DFT results

Within r²SCAN, Ca2Ru3O8 [C2/m] is found to have a heat of formation of -1.84 eV per atom. Within HSE06 with spin–orbit coupling, p-type conduction in VO2F [Pnma, orthorhombic] is found to have a thermoelectric power (TEP) at 600 K with doping of 1e+18 per cubic centimetre of 773 uV/K, a thermoelectric power (TEP) at 600 K with doping of 1e+19 per cubic centimetre of 575 uV/K, a thermoelectric power (TEP) at 600 K with doping of 1e+20 per cubic centimetre of 376 uV/K and a thermoelectric power (TEP) at 600 K with doping of 1e+21 per cubic centimetre of 180 uV/K. CaB2S4 [Cccm, orthorhombic] (calculated at 600 K) was studied in r²SCAN, where its median group velocity of heat-carrying phonons along the direction of lowest thermal conductivity equals 2.4 km/s and its median phonon lifetime (heat-carrying modes, minimum-κ direction) equals 3.9 ps. Within r2SCAN+U, NdMnO3 [Pnma] (at 600 K) is found to have a phononic part of the thermal conductivity for heat flow along the crystallographic a axis of 2.9 W m-1 K-1, a κ_lat (b axis) of 4.2 W m-1 K-1 and a LTC along the c-axis of 3.2 W m-1 K-1. InPd2Zr2Sb [I-42d, tetragonal] was studied in r²SCAN, where its maximum longitudinal piezoelectric stress coefficient equals 0.11 C/m², its maximum longitudinal piezoelectric strain coefficient equals 0.9 pC/N, its max. shear d coefficient equals 1.5 pC/N, its magnitude of the piezoelectric charge constant under hydrostatic pressure equals 0.0 pC/N, its longitudinal piezoelectric g constant maximised over direction equals 4.0 mV m/N and its max. thickness-mode k² equals 0.0 %. Ir2B3 [P63/mmc, hexagonal] was studied in PBEsol with spin–orbit coupling, where its phonon energy at which the cumulative resistivity at 77 K reaches 50% of its total equals 9.0 meV. PtP2S6 [C2, monoclinic] was studied in r2SCAN and r2SCAN+rVV10, where its static k value equals 9.4. Within r²SCAN, RhYTeO6 [P-31c, trigonal] is found to have an average volume per atom of 12.5 Å³ per atom. Within HSE06 with spin–orbit coupling, p-type conduction in AlZn2CuTe4 [I-42m, tetragonal] is found to have a thermoelectric power (TEP) at 900 K with doping of 1e+18 per cubic centimetre of 616 uV/K, a thermoelectric power (TEP) at 900 K with doping of 1e+19 per cubic centimetre of 418 uV/K, a thermoelectric power (TEP) at 900 K with doping of 1e+20 per cubic centimetre of 230 uV/K and a thermoelectric power (TEP) at 900 K with doping of 1e+21 per cubic centimetre of 91 uV/K. Within r²SCAN, ScP3O9 [Cc, monoclinic] (remark: signs depend on the cell's orientation) is found to have a SHG coefficient d32 of -0.83 pm/V, a SHG coefficient d11 of -0.48 pm/V, a SHG coefficient d33 of 0.26 pm/V, a SHG coefficient d31 of 0.22 pm/V, a SHG coefficient d13 of 0.16 pm/V and a SHG coefficient d12 of -0.05 pm/V. Within r2SCAN+rVV10 and HSE06, Pb2Cu(OH)4Cl2 [P4mm] is found to have a position of the strongest infrared absorption band of 3626 cm^-1, an intensity of the strongest IR band of 2319 km/mol, a total integrated IR intensity of 6867 km/mol and an ωLO,max of 3652 cm^-1. SnBi2CaO6 [R3, rhombohedral] was studied in r²SCAN, where its maximum TSM electromechanical coupling k² equals 63.8 %, its maximum e31,f equals 6.72 C/m² and its energy harvesting figure of merit in the optimum orientation equals 72.6 GPa. Within r²SCAN, ordered Sr0.5Ca0.5CO3 [Pmc21, orthorhombic] (remark: signs depend on the cell's orientation) is found to have an electronic contribution to the electro-optic coefficient r23 of -0.48 pm/V, an electronic contribution to the electro-optic coefficient r42 of -0.56 pm/V, an electronic contribution to the electro-optic coefficient r13 of 0.47 pm/V, an electronic contribution to the electro-optic coefficient r51 of 0.56 pm/V and an electronic contribution to the electro-optic coefficient r33 of -0.16 pm/V. Ti2MnNiO6 [R3, rhombohedral] was studied in r2SCAN+U, where its per-axis rms displacement of Ni atoms from equilibrium at 298 K equals 0.067 Å, its per-axis rms displacement of Mn atoms from equilibrium at 298 K equals 0.074 Å, its per-axis rms displacement of Ti atoms from equilibrium at 298 K equals 0.063 Å and its per-axis rms displacement of O atoms from equilibrium at 298 K equals 0.073 Å. Within HSE06 with spin–orbit coupling, HgCdTe2 [P3m1] is found to have an intrinsic conductivity normalised by the relaxation time τ at 300 K of 0.0012 ×10¹⁸ per Ω m s, an intrinsic conductivity normalised by the relaxation time τ at 600 K of 0.091 ×10¹⁸ per Ω m s and an intrinsic conductivity normalised by the relaxation time τ at 900 K of 0.45 ×10¹⁸ per Ω m s. Within r2SCAN with spin–orbit coupling, electrons as charge carriers in Al2BiSe4 [P4/nnc, tetragonal] is found to have a thermoelectric power (TEP) at 900 K with doping of 1e+18 per cubic centimetre of -711 uV/K, a thermoelectric power (TEP) at 900 K with doping of 1e+19 per cubic centimetre of -513 uV/K, a thermoelectric power (TEP) at 900 K with doping of 1e+20 per cubic centimetre of -313 uV/K and a thermoelectric power (TEP) at 900 K with doping of 1e+21 per cubic centimetre of -100 uV/K.